1. tetragonal BaAu2O4 in I41/a: r²SCAN r2SCAN-calculated ε_inf 5.85
2. rhombohedral copper(I) hexafluorophosphate (CuPF6) in R-3: r²SCAN r2SCAN-calculated ε_inf 2.24
3. trigonal RaPb2TeSe2 in P-3m1: r²SCAN r2SCAN-calculated ε_inf 10.43
4. orthorhombic Mg3BeS4 in Pmn21: r²SCAN r2SCAN-calculated ε_inf 4.05
5. LiAlC in F-43m: r²SCAN r2SCAN-calculated ε_inf 6.68
6. monoclinic Cs3SnTe3 in C2/c: r²SCAN r2SCAN-calculated ε_inf 4.87
7. Li2Ba2Mg2Al2GeSiN8 in C2: r²SCAN r2SCAN-calculated ε_inf 4.89
8. orthorhombic Cu3TaSe2S2 in Pmn21: r²SCAN r2SCAN-calculated ε_inf 11.17
9. monoclinic SrCa2Al2N4 in C2: r²SCAN r2SCAN-calculated ε_inf 5.10
10. rhombohedral LaSiTe3 in R-3: r²SCAN r2SCAN-calculated ε_inf 7.74
11. Ba18AgN6F17 in P1: r²SCAN r2SCAN-calculated ε_inf 4.26
12. thenardite-type cadmium orthosilicate: r²SCAN r2SCAN-calculated ε_inf 3.67
13. rhombohedral LiZnSnSbO6 in R3: r²SCAN r2SCAN-calculated ε_inf 4.05
14. MgZn2O3 in Cmc21: r²SCAN r2SCAN-calculated ε_inf 3.63
15. trigonal silver bismuth sulfide (AgBiS2) in P3121: r²SCAN r2SCAN-calculated ε_inf 12.67
16. tetragonal lanthanum silver oxysulfide (LaAgOS) in P4/nmm: r²SCAN r2SCAN-calculated ε_inf 6.30